Computed values

compound; space group; functional; arithmetic mean of the Voigt and Reuss shear moduli [GPa]; Hill Young's modulus EH [GPa]; C11 [GPa]; C12 [GPa]; C13 [GPa]; C33 [GPa]
InGaScP3; P63mc, #186; PET-MAD-S 1.6 (machine-learned potential); 18.28; 50.44; 106.4; 50.96; 44.46; 138.2